Fe3Pt (R-3m), transition: Curie
functional: PBE linear response
Curie-Weiss temperature by linear response: 1635 K
magnon bandwidth by linear response: 607 meV

La3TiAu2Bi3 (P6_3/mcm)
functional: r2SCAN+rVV10
bulk modulus: 65 GPa

V3Cr2OsSi2 (C2)
functional: r2SCAN
volume: 12.4 Å³ per atom

HfPtGe (Pnma)
functional: r2SCAN
density: 14.71 g/cm³
cohesive energy: 6.27 eV/atom
states at Fermi level: 0.05 per eV per atom

strontium digermanide (SrGe2) (I4_1/amd)
functional: r2SCAN
net moment: 0.00 μB per atom

Ti2Rh (I4/mmm)
functional: r2SCAN
volume: 15.2 Å³ per atom

Na2Mg2TeO6 (C2221)
functional: HSE06
computed least direct gap: 5.28 eV

In3NbTe4 (I-43m)
functional: HSE06
energy of formation: -0.27 eV per atom